Computed values

cubic gallium monophosphide in F-43m, under [110] uniaxial tensile stress
functional: r²SCAN
distance between the Ga-P neighbours that the load stretches most (at 27.5% tensile strain): 2.664 Å
distance between the Ga-P neighbours that the load stretches most (at 30% tensile strain): 2.695 Å
distance between the Ga-P neighbours that the load stretches most (at 32.5% tensile strain): 2.719 Å